Formula  Case  Theory  Initial length of the Cl–Ge bond to the surface [angstrom]  Bader charge on the kicked Cl atom before the kick [e]
initially bare Ge(100), with buckled dimers (p(2×2)), then modified (added HCl: 6.3 per nm²)  recoil ejection of Cl from the surface, kick along the outward normal to the Cl atom, which has 1 Cl-Ge bond to the surface and is outermost, 1.28 nm² cell at 0 K  r2SCAN meta-GGA  2.14  -0.49